Ta$_{3}$Mn$_{2}$Fe [No. 123] by MACE-MPA-0 (machine-learned potential) → lowest optical phonon frequency at Γ (imaginary shown as negative) 82.35 1/cm
Sc$_{2}$ZrZn [No. 123] by rev-vdW-DF2 → lowest optical phonon frequency at Γ (imaginary shown as negative) 103.6 1/cm
Ag$_{2}$InSnSb$_{2}$ [No. 160], under uniaxial strain of -2.25% in the [0001] direction by HSE06 → lowest optical phonon frequency at Γ (imaginary shown as negative) 31.92 1/cm
MgAgAs-type TiPtGe, +2% strain along [001], no Poisson relaxation by r2SCAN → lowest optical phonon frequency at Γ (imaginary shown as negative) 186.9 1/cm
Ni2Ga2Al [P-3m1] by HSE06 → lowest optical phonon frequency at Γ (imaginary shown as negative) 155.7 1/cm
Mg$_{2}$InGa$_{3}$O$_{8}$ [No. 166] by PBEsol → lowest optical phonon frequency at Γ (imaginary shown as negative) 106.8 1/cm, mean electronic dielectric constant ε$_{∞}$ 3.849, isotropic average of the lattice thermal conductivity tensor at room temperature 15.88 W m⁻¹ K⁻¹, basal-plane (⊥ c) lattice thermal conductivity at room temperature 14.36 W m⁻¹ K⁻¹, κ$_{L}$,c(300 K) 18.92 W m⁻¹ K⁻¹, orientation-averaged phonon thermal conductivity at room temperature for isotopically pure material 15.98 W m⁻¹ K⁻¹
RuNi3Ge2 [P4mm] by PBEsol → lowest optical phonon frequency at Γ (imaginary shown as negative) 101.3 1/cm
Pb5Ge2S5Se2 [R3m] by MACE-MPA-0 (machine-learned potential) → lowest optical phonon frequency at Γ (imaginary shown as negative) -68.58 1/cm
WIr$_{4}$Al$_{3}$ [No. 123] by PBEsol → lowest optical phonon frequency at Γ (imaginary shown as negative) 71.66 1/cm, phonon contribution to the basal-plane electrical resistivity at room temperature 10.80 micro-ohm cm, c-axis electron-phonon resistivity at room temperature 10.93 micro-ohm cm, λ 0.537, mean free path l$_{e}$ of conduction electrons at room temperature 24.23 nm
Sr$_{4}$Zr$_{3}$PbO$_{12}$ [No. 229], same cell size and shape as Ba$_{4}$Zr$_{3}$PbO$_{12}$ by r2SCAN → lowest optical phonon frequency at Γ (imaginary shown as negative) -155.3 1/cm, mean electronic dielectric constant ε$_{∞}$ 4.324, mean long-wavelength refractive index 2.079, birefringence (n$_{e}$ − n$_{o}$) 0.000
Nb$_{4}$Au$_{3}$ [No. 191], same cell size and shape as Nb$_{4}$Cu$_{3}$ by HSE06 → lowest optical phonon frequency at Γ (imaginary shown as negative) 29.73 1/cm
CsScSe$_{2}$ [No. 166] by PET-OMAD-S (machine-learned potential) → lowest optical phonon frequency at Γ (imaginary shown as negative) 63.69 1/cm, isotropic average of the lattice thermal conductivity tensor at room temperature 2.432 W m⁻¹ K⁻¹, basal-plane (⊥ c) lattice thermal conductivity at room temperature 2.692 W m⁻¹ K⁻¹, κ$_{L}$,c(300 K) 1.913 W m⁻¹ K⁻¹, orientation-averaged phonon thermal conductivity at room temperature for isotopically pure material 2.446 W m⁻¹ K⁻¹
TaNbCu3Al3 [P4mm, No. 99], (001) plane strained biaxially by +3% by HSE06 → lowest optical phonon frequency at Γ (imaginary shown as negative) 109.7 1/cm
Cs$_{2}$Cd$_{2}$SSe$_{2}$ [No. 12], same cell size and shape as Rb$_{2}$Cd$_{2}$SSe$_{2}$ by PBEsol → lowest optical phonon frequency at Γ (imaginary shown as negative) 31.21 1/cm, mean electronic dielectric constant ε$_{∞}$ 5.538, mean long-wavelength refractive index 2.353
Be$_{4}$Te$_{3}$O [No. 215] by rVV10 → lowest optical phonon frequency at Γ (imaginary shown as negative) 102.5 1/cm
SrMn$_{2}$NAs [No. 63], same cell size and shape as CaMn$_{2}$NAs by r2SCAN → lowest optical phonon frequency at Γ (imaginary shown as negative) 119.6 1/cm
bismuth trifluoride (BiF$_{3}$) [No. 63] by r2SCAN+D3(BJ) → lowest optical phonon frequency at Γ (imaginary shown as negative) 33.84 1/cm
Sb$_{3}$AlN$_{3}$P [No. 156] by r2SCAN → lowest optical phonon frequency at Γ (imaginary shown as negative) 41.84 1/cm
HfPdGe [No. 216] by vdW-DF2 → lowest optical phonon frequency at Γ (imaginary shown as negative) 146.0 1/cm
SrHfPdAs2 [I-4m2] by PET-OMat-S (machine-learned potential) → lowest optical phonon frequency at Γ (imaginary shown as negative) 63.68 1/cm
Mg$_{2}$OS [No. 59], 6 GPa by PBEsol → lowest optical phonon frequency at Γ (imaginary shown as negative) 124.8 1/cm, isotropic average of the lattice thermal conductivity tensor at room temperature 12.88 W m⁻¹ K⁻¹, orientation-averaged phonon thermal conductivity at room temperature for isotopically pure material 13.42 W m⁻¹ K⁻¹
Ti [P6/mmm] by AM05 → lowest optical phonon frequency at Γ (imaginary shown as negative) 138.9 1/cm
sodium tetrachlorozincate (Na$_{2}$ZnCl$_{4}$) [No. 65] by r2SCAN+D3(BJ) → lowest optical phonon frequency at Γ (imaginary shown as negative) 77.10 1/cm, mean electronic dielectric constant ε$_{∞}$ 2.642, mean long-wavelength refractive index 1.625
Ba$_{2}$Ca$_{2}$Au$_{4}$As$_{3}$P [No. 8], 1 GPa by r2SCAN → lowest optical phonon frequency at Γ (imaginary shown as negative) 50.15 1/cm
In$_{7}$NSb$_{6}$ [No. 160] by PBEsol → lowest optical phonon frequency at Γ (imaginary shown as negative) -34.01 1/cm
Na$_{2}$MoO$_{2}$S$_{2}$ [No. 15] by HSE06 (remark: doubtful: it relaxed to a cell whose proportions differ from the given one's by over 8%) → lowest optical phonon frequency at Γ (imaginary shown as negative) 49.61 1/cm
NbTa$_{2}$C$_{2}$ [No. 166] by PBEsol → lowest optical phonon frequency at Γ (imaginary shown as negative) 107.3 1/cm
RhTeS2 [C2/m] by r2SCAN → lowest optical phonon frequency at Γ (imaginary shown as negative) 50.12 1/cm
TiNi$_{4}$Cu [No. 216] by SevenNet-0 (machine-learned potential) → lowest optical phonon frequency at Γ (imaginary shown as negative) -44.53 1/cm
CaSn$_{2}$Sb [No. 123], (001) plane strained biaxially by -4.5% by HSE06 → lowest optical phonon frequency at Γ (imaginary shown as negative) 42.63 1/cm
Ag$_{2}$InGaSe$_{2}$Te$_{2}$ [No. 5] by r2SCAN → lowest optical phonon frequency at Γ (imaginary shown as negative) 23.06 1/cm
InGa2AlSb4 [P-42m], +1% biaxial strain in the (001) plane by SevenNet-l3i5 (machine-learned potential) → lowest optical phonon frequency at Γ (imaginary shown as negative) 46.67 1/cm